DFT results

With LDA (VWN), we obtain for GaZn2EuSi (No. 107) a magnetization M of 1.4 μ_B/atom.

Calculations on SnCaO3 (No. 12) with r2SCAN+rVV10 yield a Ca-site bond length averaged over the 3 nearest neighbours of 2.244 angstrom.

Calculations on Al3In2As2Sb3 (No. 160) (-4.5% (0001) biaxial strain, out-of-plane dimension fixed) with DFT (r2SCAN) yield a lowest Γ-point phonon frequency excluding acoustic modes (imaginary reported as negative) of 32.13 1/cm.

With DFT (PBEsol), we obtain for Ir2MoTa (No. 65) an electronic density of states near the Fermi level (within about 0.2 eV) of 0.747 states/eV per atom, a mean Fermi speed of 5.395 10⁵ m/s, a Voigt–Reuss–Hill shear modulus of 157.7 GPa, a VRH-averaged elastic modulus E of 406.1 GPa, a ħω_p (directional average) of 7.167 eV and an orientation-averaged ρλ product of 6.678 10⁻¹⁶ Ω m².

With optPBE-vdW, we obtain for Ta2CN (No. 156) (-2% (0001) biaxial strain) an electronic density of states near the Fermi level (within about 0.2 eV) of 0.593 states/eV per atom, a mean Fermi speed of 3.541 10⁵ m/s, a strain energy of 9.408 meV/atom and a mean in-plane stress (negative in compression) of -5.651 GPa.

Calculations on SrHOI (No. 186) (-2% (0001) biaxial strain) with DFT (PBEsol) yield a lowest Γ-point phonon frequency excluding acoustic modes (imaginary reported as negative) of 28.03 1/cm, a mean clamped-ion dielectric constant of 3.701, a static refractive index n(0) averaged over directions of 1.924 and a signed birefringence (n_ε − n_ω) of -0.025.

Calculations on TiSiC2 (No. 156) with DFT (r2SCAN) yield a direction-averaged hole mass m_h (harmonic mean) of 0.394 m_0.

Calculations on SnNi2Sc2 (No. 71) with DFT (r2SCAN) yield a mass density of 6.328 g cm⁻³, a mean nearest-neighbour (NN) spacing of 2.531 angstrom, a unit-cell edge length a of 4.230 angstrom, a b lattice parameter of 5.335 angstrom, a c-axis lattice parameter of 7.583 angstrom and a Sn-site bond length averaged over the 4 nearest neighbours of 2.595 angstrom.

With hybrid DFT (HSE06), we obtain for TaSi2C3 (No. 44) a formation enthalpy of 0.1 eV atom⁻¹.

With DSH, we obtain for InTl2Rb3O6 (No. 12) a calculated minimum vertical band gap of 3.559 eV.

Calculations on Ga2AlP2As (Imm2) with hybrid DFT (HSE06) yield a calculated bandgap of 2.2 eV.

Calculations on Si2N2O (No. 36) (+0.8% (100) biaxial strain) with DFT (r2SCAN) yield a maximum first-shell Si–neighbour separation r_max of 1.734 angstrom and a strain perpendicular to the (100) plane of -0.339 %.